DFT results

TiAuCuIn (space group F-43m), (110) surface, 9.0 Å thick film by MACE-MPA-0 (machine-learned potential) -> surface energy 1.00 J/m²
YRh2B2C (space group I4/mmm), (100) surface, 7.5 Å thick film by rev-vdW-DF2 (remark: doubtful: it includes the strain energy of another functional's geometry) -> surface energy 2.16 J/m²